Calculated properties

tetragonal BaPbO$_3$ | MACE-MPA-0 (machine-learned potential) | lowest optical phonon at the zone centre (negative if imaginary) -54.90 cm⁻¹
KAlSeTe (space group I2$_1$2$_1$2$_1$), +2.4% uniaxial strain along [010] | mBEEF | volume 33.4 Å³ per atom
MnCo$_2$Ga$_3$ (space group P4/mmm) | PBEsol | elastic constant C13 153.4 GPa | elastic constant C33 190.8 GPa | elastic constant C44 120.8 GPa | largest spin moment on one atom 2.347 μB | Poisson's ratio (Hill average) 0.304 | longitudinal speed of sound in a polycrystal 5.621 km/s
Cu$_2$ZnSnS$_3$Se (space group P1), -1% uniaxial strain along [010] | r2SCAN | lowest optical phonon at the zone centre (negative if imaginary) 70.82 cm⁻¹
BeCu$_2$PbTe$_4$ (space group I-4) | PBEsol | lowest optical phonon at the zone centre (negative if imaginary) 47.91 cm⁻¹
Zn5S2SeTe2 (space group Cm), +2% biaxial strain in the (001) plane | Stillinger-Weber (force field) | volume 24.4 Å³ per atom
TaMo$_2$ (space group Cmme) | r2SCAN | phonon-limited resistivity at 300 K 6.6 μΩ cm
BaCN$_2$ (space group R-3m) | TM | volume 20.2 Å³ per atom